{"compound": "ordered Ga0.75Al0.25P", "space_group": "Cm", "method": "GFN1-xTB (tight binding)", "volume [Å³/atom]": 22.2}